* La₄Zr₃O₁₂ in P-1: DFT-r2SCAN electron mass (at 3° from b) 1.0 m_e, electron mass (at 12° from the normal to the ab plane) 1.5 m_e, electron mass (at 2° from the normal to the bc plane) 31 m_e
* Li₅CuS₃ in C2/c: DFT-r2SCAN electron mass (along c) 0.29 m_e, electron mass (along b) 0.48 m_e, electron mass (normal to the bc plane) 0.50 m_e
* NiAl₂O₄ in Imma: r²SCAN+U electron mass (along a) 3.0 m_e, electron mass (along b) 5.6 m_e, electron mass (along c) 12 m_e
* Li₂MnVF₆ in R3: r²SCAN+U electron mass (in the ab plane) 0.62 m_e, electron mass (along c) 0.61 m_e
* GaH₂Br₅ in P1: r²SCAN+rVV10 electron mass (at 28° from the normal to the bc plane) 0.80 m_e, electron mass (at 13° from [1−11]) 0.90 m_e, electron mass (at 13° from [110]) 0.94 m_e
* Ca2CmO4 in Pbam: DFT-r2SCAN electron mass (along b) 1.7 m_e, electron mass (along c) 3.7 m_e, electron mass (along a) 5.7 m_e
* C₄H₄N₂O₁₀V₄Zn in Cmcm: r²SCAN+rVV10 electron mass (along b) 2.4 m_e, electron mass (along c) 4.0 m_e
* NiCo₂O₆ in C2/m: r²SCAN+U+rVV10 electron mass (along b) 3.2 m_e, electron mass (at 24° from the normal to the ab plane) 6.8 m_e, electron mass (along [10−1]) 14 m_e
* Ba3Sn2VO9 in C2/m: r²SCAN+U electron mass (along a) 2.7 m_e, electron mass (along b) 7.8 m_e
* C₁₂H₈Cu₃N₁₄O₆ in P-1: r²SCAN+rVV10 electron mass (at 24° from [111]) 13 m_e, electron mass (at 20° from b) 19 m_e
* FrRb₃H₄ in I4/mmm: r²SCAN+rVV10 electron mass (in the ab plane) 0.50 m_e, electron mass (along c) 0.49 m_e
* C15H19NO2S in P-1: r²SCAN+rVV10 electron mass (at 6° from a) 7.7 m_e, electron mass (at 11° from the normal to the ac plane) 22 m_e
* K₃Pu₂TiS₆ in C2/m: DFT-r2SCAN electron mass (along b) 0.75 m_e, electron mass (at 8° from a) 1.2 m_e, electron mass (at 8° from the normal to the ab plane) 3.3 m_e
* La₂AuInTe₅ in Cmc2₁: r²SCAN+rVV10 electron mass (along a) 0.22 m_e, electron mass (along b) 0.30 m_e, electron mass (along c) 0.40 m_e
* FrGdZnTe₃ in Cmcm: r²SCAN+rVV10 electron mass (along a) 0.81 m_e, electron mass (along c) 1.9 m_e, electron mass (along b) 8.2 m_e
* C₁₄H₃₈N₈NiO₁₂ in P-1: r²SCAN+rVV10 electron mass (at 6° from the normal to the ac plane) 8.6 m_e, electron mass (along a) 11 m_e
* GdO2 in C2/m: DFT-r2SCAN electron mass (at 41° from a) 0.86 m_e, electron mass (along b) 1.9 m_e, electron mass (at 41° from the normal to the ab plane) 10 m_e
* Tm2O2(CN2) in P-3m1: DFT-r2SCAN electron mass (in the ab plane) 0.57 m_e, electron mass (along c) 1.2 m_e
* K2Ca2(CO3)3 in R3: DFT-r2SCAN electron mass (in the ab plane) 0.71 m_e, electron mass (along c) 0.78 m_e
* Ba₅Mo₂N₇ in P-1: DFT-r2SCAN electron mass (at 17° from [11−1]) 1.0 m_e, electron mass (at 18° from a) 1.2 m_e, electron mass (at 18° from c) 4.5 m_e
* Ag₂CO₃ in C2/c: DFT-r2SCAN electron mass (along b) 0.34 m_e, electron mass (at 12° from a) 0.53 m_e, electron mass (at 12° from the normal to the ab plane) 1.1 m_e
* NaTmS2 in R-3m: DFT-r2SCAN electron mass (in the ab plane) 0.48 m_e, electron mass (along c) 0.73 m_e
* Sr₂BiFeO₆ in I4/m: r²SCAN+U electron mass (in the ab plane) 0.62 m_e, electron mass (along c) 0.45 m_e
* La₂O₂S in P6₃/mmc: DFT-r2SCAN electron mass (in the ab plane) 0.95 m_e, electron mass (along c) 1.3 m_e